Formula & Space group & System & Functional & Result \\
\hline
zinc-blende gallium(III) arsenide & No. 216 & pair made of carbon incorporated on the arsenic sublattice and sulfur incorporated on the arsenic sublattice (C_As–S_As), charge 0, Cs symmetry, atom: the defect's S, with 4 Ga as neighbours & r²SCAN & on-site force constant along the stiffest axis (all other atoms fixed) 7.05 eV/Å²; intermediate principal value of the onsite force-constant tensor Φii (all other atoms clamped) 6.77 eV/Å²; on-site force constant along the softest direction (all other atoms fixed) 4.60 eV/Å² \\
(CH3)2AlOCH(CH3)2 on clean Cu(100) & - & adsorbed as the whole molecule, 0.99 per square nanometre & r2SCAN+rVV10 & minimum Al-Cu distance between adsorbate Al and surface Cu 2.50 Å; minimum C-Cu distance between adsorbate C and surface Cu 2.38 Å; minimum O-Cu distance between adsorbate O and surface Cu 2.12 Å; largest-magnitude change in Al-O bond length on adsorption (signed) 0.123 Å; largest-magnitude change in Al-C bond length on adsorption (signed) 0.072 Å; largest-magnitude change in C-O bond length on adsorption (signed) 0.034 Å \\